Simulation summary

* TiSi2 [Fddd], randomly placed Sn atoms on Si sites, 2.9 per 100 lattice sites, or 4% of the Si sites: LDA on PBEsol geometries Fermi-level DOS per atom 0.39 states/(eV atom)
* CoSi2 [Fm-3m, cubic], fluorine atoms randomly occupying cobalt lattice sites, concentration 36% on the cobalt sublattice, 12.1 per 100 sites overall: r2SCAN on PBEsol geometries (remark: the lattice partly rebuilt itself on relaxing; a cell changed shape, which a film might not allow) Fermi-level DOS per atom 0.21 states/(eV atom)
* W [Im-3m, cubic], zirconium atoms randomly occupying tungsten lattice sites, 12.0 defects per 100 lattice sites: DFT (PBEsol) Fermi-level DOS per atom 0.41 states/(eV atom)
* Ru [P63/mmc, hexagonal], niobium atoms randomly occupying ruthenium lattice sites, 3.1 defects per 100 lattice sites: r2SCAN on PBEsol geometries Fermi-level DOS per atom 0.78 states/(eV atom)
* Co [Fm-3m, cubic], freestanding 4 nm (111) film, 20-atomic-layer-thick film: DFT (PBEsol) (remark: a lower magnetic state may have been missed) Fermi-level DOS per atom 1.12 states/(eV atom)
* CuAl2 [I4/mcm], randomly placed Zr atoms on Al sites, 2.9 per 100 lattice sites, or 4% of the Al sites: LDA on PBEsol geometries (remark: many defects may have changed form on relaxing) Fermi-level DOS per atom 0.34 states/(eV atom)